At the HSE06 on r2SCAN geometries level, an O atom (bonded to 1 In, 1 Ga and 1 Zn; to 1 In, 1 Ga and 2 Zn without the defect; 2.49 Å from the defect) at an O vacancy (charge 0; the missing O was bonded to 2 Ga and 1 Zn; nearest metals In at 2.1 Å, Zn at 2.1 Å, Ga at 2.2 Å, Ga at 2.9 Å and In at 3.2 Å) in glassy InGaZnO₄ (remark: such values missed their lab check; a learned potential made the glass) shows a nuclear quadrupole coupling constant C_Q of ¹⁷O of 4.28 MHz.